DFT results

monoclinic Cu-Au-Ag-In compound CuAuAgIn in P2_1/m, No. 11, 2/2 superlattice by DFT-PBEsol → calculated density 12.12 g/cm^3, average nearest-neighbour interatomic distance 2.728 Å, cell parameter a 4.995 Å, b 5.812 Å, c-axis length 9.120 Å, β (conventional cell) 90.77 °
orthorhombic Co-Ni-Sn compound CoNiSn in Cmcm, No. 63 by DFT-PBEsol → calculated density 9.802 g/cm^3, average nearest-neighbour interatomic distance 2.489 Å, cell parameter a 4.231 Å, b 7.319 Å, c-axis length 5.172 Å, average distance from Sn to its 10 nearest neighbors 2.631 Å
trigonal NbMoSe4 (niobium molybdenum selenide) in P3m1, No. 156, 3/3 superlattice by r²SCAN+D3(BJ) → calculated density 6.620 g/cm^3, average nearest-neighbour interatomic distance 2.561 Å, cell parameter a 3.382 Å, c-axis length 38.34 Å, average distance from Mo to its 6 nearest neighbors 2.543 Å, average distance from Nb to its 6 nearest neighbors 2.580 Å
BaSrO8 in P2/m, 2 + 2 superlattice by DFT-PBEsol (remark: doubtful: the cells may differ in a second way, such as a distortion that only some of them made, so their differences needn't come from the stated change) → calculated density 3.524 g/cm^3, average nearest-neighbour interatomic distance 1.613 Å, cell parameter a 6.502 Å, b 3.593 Å, c-axis length 14.32 Å, β (conventional cell) 96.29 °
monoclinic Ir-Ni-Au compound Ir3NiAu in P2/c, No. 13, 2/2 superlattice by DFT-r2SCAN → calculated density 19.32 g/cm^3, average nearest-neighbour interatomic distance 2.643 Å, cell parameter a 11.23 Å, b 5.459 Å, c-axis length 4.717 Å, β (conventional cell) 98.08 °
monoclinic Ca2 Mo1 O8 Se1 in P2/c, No. 13, 2/2 superlattice by DFT-r2SCAN → calculated density 4.157 g/cm^3, average nearest-neighbour interatomic distance 1.835 Å, cell parameter a 5.146 Å, b 11.50 Å, c-axis length 5.171 Å, β (conventional cell) 90.00 °
Hf2TaNbSi2 in Pma2, 1 + 1 superlattice by DFT-r2SCAN → calculated density 11.04 g/cm^3, average nearest-neighbour interatomic distance 2.657 Å, cell parameter a 5.145 Å, b 6.347 Å, c-axis length 6.328 Å, average distance from Ta to its 15 nearest neighbors 3.087 Å
monoclinic Ni-In-Sn compound Ni4In3Sn3 in P2/c, No. 13, 2/2 superlattice by DFT-r2SCAN → calculated density 8.662 g/cm^3, average nearest-neighbour interatomic distance 2.621 Å, cell parameter a 5.271 Å, b 8.867 Å, c-axis length 7.674 Å, β (conventional cell) 90.21 °